CoFe₂Pd in P4/mmm | GGA-PBE | lowest Γ-point phonon frequency excluding acoustic modes (imaginary reported as negative) 113.0 1/cm
ordered MoSe₁.₅Te₀.₅ in Cm | PET-OMat-S+D3(BJ) (machine-learned potential) | lowest Γ-point phonon frequency excluding acoustic modes (imaginary reported as negative) 25.88 1/cm
B₂CoMn in Pmn2₁ | SevenNet-0 (machine-learned potential) | lowest Γ-point phonon frequency excluding acoustic modes (imaginary reported as negative) 152.4 1/cm
As₂CdSrZn in P3m1 | GGA-PBEsol | lowest Γ-point phonon frequency excluding acoustic modes (imaginary reported as negative) 57.37 1/cm
ordered LiTa₀.₅Nb₀.₅O₃ in R-3 | SevenNet-0 (machine-learned potential) | lowest Γ-point phonon frequency excluding acoustic modes (imaginary reported as negative) -105.9 1/cm
CaLi₂Si in P4/mmm | SevenNet-l3i5 (machine-learned potential) | lowest Γ-point phonon frequency excluding acoustic modes (imaginary reported as negative) 110.8 1/cm
Ti2TaWN2 in P4mm | PET-MAD-S 1.6 (machine-learned potential) | lowest Γ-point phonon frequency excluding acoustic modes (imaginary reported as negative) 79.53 1/cm
ordered In₀.₂Ga₀.₄Al₀.₄As in R3m | LDA | lowest Γ-point phonon frequency excluding acoustic modes (imaginary reported as negative) 38.27 1/cm
ordered InP₀.₄As₀.₄Sb₀.₂ in I-4m2 | PET-MAD-S 1.6 (machine-learned potential) | lowest Γ-point phonon frequency excluding acoustic modes (imaginary reported as negative) 40.05 1/cm
AlTiW in Fmm2 | PET-OMat-S (machine-learned potential) | lowest Γ-point phonon frequency excluding acoustic modes (imaginary reported as negative) 68.24 1/cm
C₂SiZr in P6₃mc | PET-MAD-S 1.6 (machine-learned potential) | lowest Γ-point phonon frequency excluding acoustic modes (imaginary reported as negative) 67.56 1/cm
ordered Ta₀.₅Nb₀.₅Ru in P4/mmm | MACE-MPA-0 (machine-learned potential) | lowest Γ-point phonon frequency excluding acoustic modes (imaginary reported as negative) 74.58 1/cm